According to r2SCAN+U, Sc₂VF₉ (Cmmm, no. 65) has a density of 2.52 g/cc and a signed distance to the hull of all other phases (positive above) of 16 meV/atom.

At the DFT-r2SCAN level, RbNa₂BO₃ (Pmmn, no. 59) shows a density of 3.32 g/cc, a signed distance to the hull of all other phases (positive above) of -31 meV/atom and a cohesive energy of 4.66 eV/atom.

At the r2SCAN+rVV10 level, NiOsTaTe2 (P21) shows a density of 11.07 g/cc, a cohesive energy of 5.65 eV/atom and a density of states at the Fermi level of 0.547 per eV per atom.

According to DFT-r2SCAN, La₂Co₃ (P3̄m1, no. 164) has a density of 6.44 g/cc, a signed distance to the hull of all other phases (positive above) of 13 meV/atom, a cohesive energy of 4.44 eV/atom and a density of states at the Fermi level of 0.76 per eV per atom.

At the DFT-r2SCAN level, CeN (Fm3̄m, no. 225) shows a density of 7.81 g/cc, a signed distance to the hull of all other phases (positive above) of -167 meV/atom, a cohesive energy of 6.08 eV/atom and a density of states at the Fermi level of 0.88 per eV per atom. Experimentally, it has a density of 8.09 g/cm³ (cubic, theoretical) and a cohesive energy of 293 kcal/mol, or 6.35 eV per atom (six-coordinate structure).

According to DFT-r2SCAN, Ba₂MnAlAsO₃ (P4/nmm, no. 129) has a density of 5.84 g/cc and a cohesive energy of 5.19 eV/atom.

According to r2SCAN+rVV10, RuOCl₂F (P4₂/mnm, no. 136) has a density of 3.62 g/cc and a cohesive energy of 3.71 eV/atom.

At the DFT-r2SCAN level, TaTc2Si (Fm-3m) shows a density of 11.63 g/cc, a cohesive energy of 6.82 eV/atom and a density of states at the Fermi level of 0.56 per eV per atom.

At the DFT-r2SCAN level, CaInGe (P6₃/mmc, no. 194) shows a density of 4.98 g/cc, a cohesive energy of 3.32 eV/atom and a density of states at the Fermi level of 0.13 per eV per atom.

At the DFT-r2SCAN level, CaCu₂MgN₂ (P4̄m2, no. 115) shows a density of 4.48 g/cc, a signed distance to the hull of all other phases (positive above) of 57 meV/atom and a cohesive energy of 4.06 eV/atom.

At the DFT-r2SCAN level, Os₄Be₂Si₃ (Cmmm, no. 65) shows a density of 13.47 g/cc, a cohesive energy of 6.34 eV/atom and a density of states at the Fermi level of 0.336 per eV per atom.

According to r2SCAN+U, MnO(OH) (P2₁2₁2₁, no. 19) has a density of 4.41 g/cc and a signed distance to the hull of all other phases (positive above) of 27 meV/atom. When MnO(OH) (manganite, P21/c) is measured, the density is 4.33 g/cm³ (from specific gravity).

According to DFT-PBEsol, A15 Zr₃Sn has a density of 7.56 g/cc and a density of states at the Fermi level of 1.54 per eV per atom.

At the DFT-PBE level, LuY₃O₆ (R3̄, no. 148) shows a density of 5.97 g/cc, a signed distance to the hull of all other phases (positive above) of 15 meV/atom and a cohesive energy of 7.10 eV/atom.

According to DFT-r2SCAN, Mg2CrRuO6 (R3) has a density of 4.84 g/cc, a signed distance to the hull of all other phases (positive above) of 22 meV/atom and a cohesive energy of 5.22 eV/atom.

At the DFT-r2SCAN level, YUSe₅ (P4₂mc, no. 105) shows a density of 7.45 g/cc, a signed distance to the hull of all other phases (positive above) of 66 meV/atom, a cohesive energy of 4.61 eV/atom and a density of states at the Fermi level of 0.21 per eV per atom.

At the r2SCAN+rVV10 level, LiCuTa₂S₄ (Pnnm, no. 58) shows a density of 7.63 g/cc, a signed distance to the hull of all other phases (positive above) of 85 meV/atom and a cohesive energy of 5.49 eV/atom.

At the DFT-r2SCAN level, MgF2 (I4/m) shows a density of 2.57 g/cc and a cohesive energy of 4.93 eV/atom. When MgF2 (P42/mnm) is measured, the cohesive energy is 336.82 kcal/mol (single crystal, atomization enthalpy at 298.15 K). When MgF2 (sellaite, P42/mnm) is measured, the density is 3.14 g/cm³.

At the DFT-r2SCAN level, Y₂NiIr (Pmc2₁, no. 26) (no spin) shows a density of 8.54 g/cc, a cohesive energy of 5.65 eV/atom and a density of states at the Fermi level of 0.57 per eV per atom.

According to r2SCAN+D4, (CNCl)(CO₂)₂ (P3m1, no. 156) has a density of 1.67 g/cc and a signed distance to the hull of all other phases (positive above) of 170 meV/atom.

At the DFT-r2SCAN level, HfNi₄Ga₃ (Im3̄m, no. 229) shows a density of 9.94 g/cc, a cohesive energy of 4.53 eV/atom and a density of states at the Fermi level of 0.56 per eV per atom.

According to DFT-r2SCAN, Co3Be4As (R-3m) has a density of 6.38 g/cc, a signed distance to the hull of all other phases (positive above) of 153 meV/atom, a cohesive energy of 4.10 eV/atom and a density of states at the Fermi level of 0.33 per eV per atom.

At the r2SCAN+rVV10 level, Ba₃Ag₂Zn₂Sb₄ (P3̄m1, no. 164) shows a density of 6.21 g/cc, a signed distance to the hull of all other phases (positive above) of 38 meV/atom, a cohesive energy of 3.28 eV/atom and a density of states at the Fermi level of 0.05 per eV per atom.

At the r2SCAN+U level, uvarovite garnet Ca₃Cr₂Si₃O₁₂ shows a density of 3.84 g/cc and a signed distance to the hull of all other phases (positive above) of -31 meV/atom. When it is measured, the density is 3.78 g/cm³ (garnet).